Computed values

With r2SCAN+rVV10, we obtain for the band of the Si-O stretch of OH bonded to Si (mixed with the bend of OH bonded to Si; motion of the slab's own bonds; 6 modes per cell) at the reacting site before the step Ru(chd)(CO)3 → Ru(chd)(CO)2* + CO (chd = 1,3-cyclohexadiene) on α-cristobalite SiO2(101) with 4.9 single silanols per nm² (1.6 nm² cell) (remark: not checked against measurements) an IR intensity per cell with the field normal to the surface of 470 km/mol.